Computed values

| Formula | System | Theory | Remark | Mean Bader charge before the modification (surface Si bonded to 1 F of the added atoms) [e] | Mean Bader charge after the modification (surface Si bonded to 1 F of the added atoms) [e] | Mean length of the intact back bonds to N before the modification (surface Si bonded to 1 F of the added atoms) [Å] | Mean length of the intact back bonds to N after the modification (surface Si bonded to 1 F of the added atoms) [Å] |
|---|---|---|---|---|---|---|---|
| 1.3 nm⁻² HF adsorbed on β-Si3N4(0001) with 6.0 nm⁻² OH and 6.0 nm⁻² NH | 1.50 nm² slab cell | r2SCAN+rVV10 | a rebuilt layer, which a real surface needn't reach; the starting surface has a lower form | 3.22 | 3.26 | 1.735 | 1.709 |